Simulation summary

compound, system, functional, remark, result
4H-SiC (P63mc) with B on 6.25% of the Si sites (3.0×10²¹ cm⁻³), "periodic array of neutral dopants, site beside 4 C (hexagonal), at the undoped r2SCAN lattice, site symmetry 3m, no spin-orbit coupling", LAK on r²SCAN geometries, "not checked against measurements; another form is close in energy, and other methods may prefer it", "hole–dopant coupling strength (RMS matrix element × cell volume, Δk = 1.18 Å⁻¹, 0.60 eV from the VBM) 37 eV Å³"
2H-WS2 (P63/mmc) substitutionally doped with arsenic to 5.7×10²⁰ cm⁻³ (1.56% of the sulfur sites), "bulk layered crystal, periodic array of neutral dopants, at the undoped r2SCAN+rVV10 lattice, no spin-orbit coupling", r²SCAN on r²SCAN+rVV10 geometries, not checked against measurements, "hole–dopant coupling strength (RMS matrix element × cell volume, Δk = 0.57 Å⁻¹, 0.52 eV from the VBM) 60 eV Å³"
4H-SiC (space group P6₃mc) with 0.781% of the Si atoms replaced by Ga (3.8×10²⁰ cm⁻³), "periodic array of neutral dopants, site beside 4 C (hexagonal), at the undoped r2SCAN lattice, site symmetry 3m, no spin-orbit coupling", TASK on r²SCAN geometries, "not checked against measurements; another form is close in energy, and other methods may prefer it", "hole–dopant coupling strength (RMS matrix element × cell volume, Δk = 0.31 Å⁻¹, 0.06 eV from the VBM) 110 eV Å³"
F-43m GaAs with [Be_Ga] = 1.4×10²¹ cm⁻³ (6.25% of Ga sites), "periodic array of neutral dopants, at the undoped r2SCAN lattice, no spin-orbit coupling", HSE06 on r²SCAN geometries, not checked against measurements, "hole–dopant coupling strength (RMS matrix element × cell volume, Δk = 0.78 Å⁻¹, 0.29 eV from the VBM) 13 eV Å³"
2H-WS2 (P63/mmc) substitutionally doped with phosphorus to 7.7×10²⁰ cm⁻³ (2.08% of the sulfur sites), "bulk layered crystal, periodic array of neutral dopants, at the undoped r2SCAN+rVV10 lattice, no spin-orbit coupling", HSE06 on r²SCAN+rVV10 geometries, not checked against measurements, "hole–dopant coupling strength (RMS matrix element × cell volume, Δk = 0.66 Å⁻¹, 0.67 eV from the VBM) 120 eV Å³"
SiGe (F-43m) with Al on 3.7% of the Ge sites (8.7×10²⁰ cm⁻³), "ordered alloy, periodic array of neutral dopants, at the undoped r2SCAN lattice, no spin-orbit coupling", r²SCAN, not checked against measurements, "hole–dopant coupling strength (RMS matrix element × cell volume, Δk = 0.65 Å⁻¹, 0.43 eV from the VBM) 42 eV Å³"
indium-doped Si3Ge (P-4m2) containing 2.5×10²⁰ cm⁻³ of substitutional In_Si (0.694% of that sublattice), "ordered alloy, periodic array of neutral dopants, site beside 2 Si and 2 Ge, at the undoped r2SCAN lattice, site symmetry mm2, no spin-orbit coupling", TASK on r²SCAN geometries, "not checked against measurements; another form is close in energy, and other methods may prefer it", "hole–dopant coupling strength (RMS matrix element × cell volume, Δk = 0.40 Å⁻¹, 0.08 eV from the VBM) 320 eV Å³"
2H-MoS2 (P63/mmc) with As on 2.08% of the S sites (7.7×10²⁰ cm⁻³), "bulk layered crystal, periodic array of neutral dopants, at the undoped r2SCAN+rVV10 lattice, no spin-orbit coupling", HSE06 on r²SCAN+rVV10 geometries, not checked against measurements, "hole–dopant coupling strength (RMS matrix element × cell volume, Δk = 0.66 Å⁻¹, 0.62 eV from the VBM) 65 eV Å³"
heavily doped Ge (Fd-3m) with In substituting for 1.56% of the host atoms (6.8×10²⁰ cm⁻³), "periodic array of neutral dopants, at the undoped r2SCAN lattice, no spin-orbit coupling, conduction band edge taken at L", LAK on r²SCAN geometries, not checked against measurements, "hole–dopant coupling strength (RMS matrix element × cell volume, Δk = 0.55 Å⁻¹, 0.38 eV from the VBM) 100 eV Å³"
"Be-substituted InP (F-43m, 3.12% Be occupancy on the In site, 6.1×10²⁰ cm⁻³)", "periodic array of neutral dopants, at the undoped r2SCAN+rVV10 lattice, no spin-orbit coupling", HSE06 on r²SCAN geometries, not checked against measurements, "hole–dopant coupling strength (RMS matrix element × cell volume, Δk = 0.53 Å⁻¹, 0.23 eV from the VBM) 35 eV Å³"
2H-WS2 (P63/mmc) substitutionally doped with niobium to 7.7×10²⁰ cm⁻³ (4.17% of the tungsten sites), "bulk layered crystal, periodic array of neutral dopants, at the undoped r2SCAN+rVV10 lattice, no spin-orbit coupling", LAK on r²SCAN+rVV10 geometries, not checked against measurements, "hole–dopant coupling strength (RMS matrix element × cell volume, Δk = 0.66 Å⁻¹, 0.67 eV from the VBM) 82 eV Å³"
2H-WSe2 (P63/mmc) substitutionally doped with tantalum to 5.0×10²⁰ cm⁻³ (3.12% of the tungsten sites), "bulk layered crystal, periodic array of neutral dopants, at the undoped r2SCAN+rVV10 lattice, no spin-orbit coupling", LAK on r²SCAN+rVV10 geometries, not checked against measurements, "hole–dopant coupling strength (RMS matrix element × cell volume, Δk = 0.95 Å⁻¹, 0.27 eV from the VBM) 45 eV Å³"
"Ga-doped 3C-SiC (F-43m, 4.5×10²⁰ cm⁻³, 0.926% of Si sites substituted)", "periodic array of neutral dopants, at the undoped r2SCAN lattice, no spin-orbit coupling", r²SCAN, not checked against measurements, "hole–dopant coupling strength (RMS matrix element × cell volume, Δk = 0.48 Å⁻¹, 0.05 eV from the VBM) 71 eV Å³"
InP (F-43m) with Si on 6.25% of the P sites (1.2×10²¹ cm⁻³), "periodic array of neutral dopants, at the undoped r2SCAN+rVV10 lattice, no spin-orbit coupling", HSE06 on r²SCAN geometries, not checked against measurements, "hole–dopant coupling strength (RMS matrix element × cell volume, Δk = 0.76 Å⁻¹, 0.25 eV from the VBM) 140 eV Å³"
B-substituted 3C-SiC (F-43m) at a doping level of 3.0×10²¹ atoms/cm³ (6.25% of C lattice positions), "periodic array of neutral dopants, at the undoped r2SCAN lattice, no spin-orbit coupling", HSE06 on r²SCAN geometries, not checked against measurements, "hole–dopant coupling strength (RMS matrix element × cell volume, Δk = 1.02 Å⁻¹, 0.17 eV from the VBM) 120 eV Å³"
InAs (F-43m) with C on 6.25% of the As sites (1.1×10²¹ cm⁻³), "periodic array of neutral dopants, at the undoped r2SCAN+rVV10 lattice, no spin-orbit coupling", LAK on r²SCAN geometries, not checked against measurements, "hole–dopant coupling strength (RMS matrix element × cell volume, Δk = 0.73 Å⁻¹, 0.26 eV from the VBM) 19 eV Å³"